## R-3c α-Ga2O3 with 1.56% Ti_Ga (Ti concentration 6.5×10²⁰ cm⁻³), periodic array of neutral dopants, undoped r2SCAN lattice, site symmetry 1, no SOC
LAK on r²SCAN geometries results
remark: not checked against measurements; another form is close in energy, and other methods may prefer it
impurity scattering potential for electrons (rms matrix element times cell volume) at q = 0.59 Å⁻¹ and 1.04 eV from the conduction band edge: 44 eV Å³

## heavily doped InSb (F-43m) with 3.12% substitution of In by Y ([Y] = 4.5×10²⁰ cm⁻³), neutral dopant repeated periodically, cell clamped at the dopant-free r2SCAN+rVV10 lattice, SO coupling ignored
HSE06 on r²SCAN geometries results
remark: not checked against measurements
impurity scattering potential for electrons (rms matrix element times cell volume) at q = 0.83 Å⁻¹ and 0.74 eV from the conduction band edge: 120 eV Å³

## Ge (Fd-3m) doped with 0.781 at.% substitutional Pb (3.4×10²⁰ cm⁻³), neutral dopants in a periodic supercell, undoped r2SCAN lattice parameters, without SOC, CBM taken at L
HSE06 on r²SCAN geometries results
remark: not checked against measurements
impurity scattering potential for electrons (rms matrix element times cell volume) at q = 0.96 Å⁻¹ and 0.02 eV from the conduction band edge: 41 eV Å³

## heavily doped SiGe (F-43m) with 3.12% substitution of Ge by Mn ([Mn] = 7.3×10²⁰ cm⁻³), atomically ordered alloy, neutral dopants on a regular lattice, r2SCAN cell of the dopant-free crystal, SOC off
HSE06 on r²SCAN geometries results
remark: not checked against measurements
impurity scattering potential for electrons (rms matrix element times cell volume) at q = 0.57 Å⁻¹ and 0.04 eV from the conduction band edge: 21 eV Å³

## α-Ga2O3 (R-3c) with F on 4.17% of the O sites (2.6×10²¹ cm⁻³), periodic array of neutral dopants, at the undoped r2SCAN lattice, no spin-orbit coupling
HSE06 on r²SCAN geometries results
remark: not checked against measurements
impurity scattering potential for electrons (rms matrix element times cell volume) at q = 0.86 Å⁻¹ and 1.91 eV from the conduction band edge: 19 eV Å³

## S-substituted GaAlAs2 (P-4m2, 1.56% of As atoms replaced, dopant density 3.4×10²⁰ cm⁻³), atomically ordered alloy, neutral dopants on a regular lattice, r2SCAN cell of the dopant-free crystal, SOC off
LAK on r²SCAN geometries results
remark: not checked against measurements
impurity scattering potential for electrons (rms matrix element times cell volume) at q = 1.11 Å⁻¹ and 0.00 eV from the conduction band edge: 150 eV Å³

## Zr_Ti-doped cubic SrTiO3 (Pm-3m) at 6.25% Ti-site occupancy (1.0×10^21 cm^-3), periodically doped with neutral impurities, r2SCAN cell parameters from before doping, excluding SOC
r²SCAN results
remark: not checked against measurements; forms that distort the whole host were lower
impurity scattering potential for electrons (rms matrix element times cell volume) at q = 0.80 Å⁻¹ and 0.09 eV from the conduction band edge: 68 eV Å³

## MgZnO2 (Pmc21) with Nb on 3.12% of the Mg sites (6.6×10²⁰ cm⁻³), ordered alloy, periodic array of neutral dopants, at the undoped r2SCAN lattice, no spin-orbit coupling
LAK on r²SCAN geometries results
remark: not checked against measurements
impurity scattering potential for electrons (rms matrix element times cell volume) at q = 0.56 Å⁻¹ and 0.78 eV from the conduction band edge: 63 eV Å³

## anatase TiO2 (I41/amd) with Cl/(Cl+O) = 0.781% (4.6×10²⁰ cm⁻³), neutral dopant superlattice, lattice fixed at the undoped r2SCAN value, Cs site, without SOC
TASK on r²SCAN geometries results
remark: not checked against measurements; another form is close in energy, and other methods may prefer it
impurity scattering potential for electrons (rms matrix element times cell volume) at q = 0.66 Å⁻¹ and 0.12 eV from the conduction band edge: 27 eV Å³

## ZnO (P63mc) with Cd on 1.39% of the Zn sites (5.9×10²⁰ cm⁻³), periodic array of neutral dopants, at the undoped r2SCAN lattice, no spin-orbit coupling
LAK on r²SCAN geometries results
remark: not checked against measurements
impurity scattering potential for electrons (rms matrix element times cell volume) at q = 0.40 Å⁻¹ and 0.54 eV from the conduction band edge: 43 eV Å³

## 2H-MoS2 (P63/mmc) substitutionally doped with tungsten to 7.7×10²⁰ cm⁻³ (4.17% of the molybdenum sites), bulk layered structure, periodically repeated neutral impurities, r2SCAN+rVV10 lattice of the pure host, spin-orbit coupling not included
LAK on r²SCAN+rVV10 geometries results
remark: not checked against measurements
impurity scattering potential for electrons (rms matrix element times cell volume) at q = 1.32 Å⁻¹ and 0.00 eV from the conduction band edge: 26 eV Å³

## AlN (P63mc) with Y on 2.78% of the Al sites (1.3×10²¹ cm⁻³), periodic array of neutral dopants, at the undoped r2SCAN lattice, no spin-orbit coupling
HSE06 on r²SCAN geometries results
remark: not checked against measurements
impurity scattering potential for electrons (rms matrix element times cell volume) at q = 0.63 Å⁻¹ and 0.80 eV from the conduction band edge: 130 eV Å³